Computed values

Crystal & Symmetry & Functional & Reflectance (450 nm) [%] & Reflectance (550 nm) [%] & Reflectance (633 nm) [%] & Reflectance (650 nm) [%] \\
\hline
Cu$_6$ScY$_2$ & P6/mmm & r2SCAN & 44 & 64 & 77 & 78 \\
TaNi9Si2 & P4/mmm & r2SCAN & 54 & 59 & 63 & 64 \\